First-principles data

compound & symmetry & case & functional & remark & result \\
\hline
Ba2BiTaO6 & R-3 & Zn substituting for Ta, 1 in 4 & r²SCAN & doubtful & total spin magnetic moment of the cell 0.333 Bohr magnetons; maximum site-projected spin moment 0.034 Bohr magnetons \\
Ga$_{4}$Al$_{2}$N$_{5}$P & R3 & O$_{\mathrm{N}}$ defect (site 3 of 3), sublattice concentration 1/10 & r²SCAN & - & total spin magnetic moment of the cell 0.968 Bohr magnetons; maximum site-projected spin moment 0.137 Bohr magnetons \\
diamond cubic silicon & - & Cd$_{\mathrm{Si}}$ defect, sublattice concentration 1/54 & DSH & doubtful & total spin magnetic moment of the cell 2 Bohr magnetons \\
titanite-type CaGe2O5 & C2/c & Cr substituting for Ge (6-fold site), 1 in 8 & r²SCAN+rVV10 & - & total spin magnetic moment of the cell 2 Bohr magnetons; maximum site-projected spin moment 1.778 Bohr magnetons \\
Mg3Cd2Zn2O7 & Cm & Ni substituting for Zn (site 1 of 2), 1 in 6 & GGA-PBEsol & doubtful: the moment doesn't fit the electron count, so bands are partly filled on this k-mesh & total spin magnetic moment of the cell 2.111 Bohr magnetons; maximum site-projected spin moment 1.551 Bohr magnetons \\
CrMnO$_{4}$ (chromium manganese oxide) & Cmcm & Sc$_{\mathrm{Cr}}$ defect, sublattice concentration 1/6 & TM & not the ground state & total spin magnetic moment of the cell 27 Bohr magnetons; maximum site-projected spin moment 3.863 Bohr magnetons \\
Ga$_{2}$B$_{3}$P$_{5}$ & Imm2 & Si$_{\mathrm{P}}$ defect (next to 1 B), sublattice concentration 1/15 & r²SCAN & doubtful & total spin magnetic moment of the cell 0.167 Bohr magnetons; maximum site-projected spin moment 0.020 Bohr magnetons \\
Cs$_{4}$SSe & R$\bar{3}$m & N$_{\mathrm{S}}$ defect, sublattice concentration 1/4 & PBEsol+SOC & - & total spin magnetic moment of the cell 1 Bohr magnetons; maximum site-projected spin moment 0.626 Bohr magnetons; maximum on-site orbital magnetic moment (absolute value) 0.001 Bohr magnetons \\
AgCuIn$_{2}$Se$_{2}$Te$_{2}$ & C2 & Bi$_{\mathrm{Te}}$ defect, sublattice concentration 1/8 & LDA & doubtful & total spin magnetic moment of the cell 0.371 Bohr magnetons; maximum site-projected spin moment 0.152 Bohr magnetons \\
beta-iron disilicide & - & Na$_{\mathrm{Si}}$ defect (site 1 of 2), sublattice concentration 1/16 & EV93 & doubtful & total spin magnetic moment of the cell 0.915 Bohr magnetons; maximum site-projected spin moment 0.305 Bohr magnetons \\
Sr$_{3}$HfGe$_{2}$O$_{9}$ & P$\bar{3}$m1 & Ga$_{\mathrm{Ge}}$ defect, sublattice concentration 1/6 & r²SCAN & doubtful & total spin magnetic moment of the cell 0.993 Bohr magnetons \\
indium sulphide & Pbam & P$_{\mathrm{S}}$ defect (site 2 of 3), sublattice concentration 1/24 & r²SCAN+D3(BJ) & - & total spin magnetic moment of the cell 1 Bohr magnetons; maximum site-projected spin moment 0.456 Bohr magnetons \\
CuAgBa$_{2}$Te$_{2}$F$_{2}$ & P$\bar{4}$m2, tetragonal & V$_\text{F}^{×}$ (site 2 of 2), supercell of 32 atoms & r²SCAN & - & total spin magnetic moment of the cell 1 Bohr magnetons; maximum site-projected spin moment 0.037 Bohr magnetons \\
BaSr$_{2}$CaSe$_{4}$ (barium strontium calcium selenide) & P2/m & V$_{\mathrm{Se}}^{0}$ defect (next to 2 Ba, 1 Ca and 3 Sr), cell size N$_{atoms}$ = 32 & r²SCAN+rVV10 & - & total spin magnetic moment of the cell 0.000 Bohr magnetons; maximum site-projected spin moment 0.054 Bohr magnetons \\
manganese(II) fluorosulfate & P$\bar{3}$ & Cu$_{\mathrm{i}}^{0}$ defect, cell size N$_{atoms}$ = 33 & r²SCAN & - & total spin magnetic moment of the cell 16 Bohr magnetons; maximum site-projected spin moment 4.465 Bohr magnetons \\
Mg$_{7}$ZnO$_{8}$ (magnesium zinc oxide) & P4/mmm & Ag$_{\mathrm{Mg}}$ defect (site 4 of 4), sublattice concentration 1/28 & r²SCAN & - & total spin magnetic moment of the cell 1 Bohr magnetons; maximum site-projected spin moment 0.423 Bohr magnetons \\
NaAu$_{3}$HfTe$_{4}$ (sodium gold hafnium telluride) & P$\bar{4}$3m & V$_{\mathrm{Hf}}^{0}$ defect, cell size N$_{atoms}$ = 36 & LDA & doubtful: the moment doesn't fit the electron count, so bands are partly filled on this k-mesh & total spin magnetic moment of the cell 0.959 Bohr magnetons; maximum site-projected spin moment 0.117 Bohr magnetons \\
Cd4Se3Te & Pm & neutral Te-on-Cd antisite (site 3 of 4), 32-atom cell & r²SCAN & - & total spin magnetic moment of the cell 2 Bohr magnetons; maximum site-projected spin moment 0.625 Bohr magnetons \\
Ag$_{2}$BeGeSe$_{4}$ & I$\bar{4}$, No. 82 & As$_\text{Se}$, 1 in 16 & r²SCAN & - & total spin magnetic moment of the cell 1 Bohr magnetons; maximum site-projected spin moment 0.235 Bohr magnetons \\
zinc blende boron phosphide & F$\bar{4}$3m & Fe$_{\mathrm{B}}$ defect, sublattice concentration 1/27 & LDA & - & total spin magnetic moment of the cell 1 Bohr magnetons; maximum site-projected spin moment 0.565 Bohr magnetons \\
LaHCl$_{2}$ & R3m & La$_{\mathrm{i}}^{0}$ defect, cell size N$_{atoms}$ = 28 & mTASK & - & total spin magnetic moment of the cell 3.005 Bohr magnetons; maximum site-projected spin moment 0.766 Bohr magnetons \\
VSnS2Se2 & Pm & P substituting for Se (site 1 of 4), 25% P & HSE03 & - & total spin magnetic moment of the cell 3.113 Bohr magnetons; maximum site-projected spin moment 1.813 Bohr magnetons \\
GeAl$_{2}$O$_{4}$ & Ama2 & Si$_{\mathrm{Al}}$ defect, sublattice concentration 1/12 & r²SCAN & - & total spin magnetic moment of the cell 1 Bohr magnetons; maximum site-projected spin moment 0.190 Bohr magnetons \\
Fe$_{2}$Ge$_{3}$ (iron germanide) & P$\bar{4}$c2 & Bi$_{\mathrm{Ge}}$ defect (5-fold site), sublattice concentration 1/24 & rVV10 & - & total spin magnetic moment of the cell 0.999 Bohr magnetons; maximum site-projected spin moment 0.385 Bohr magnetons \\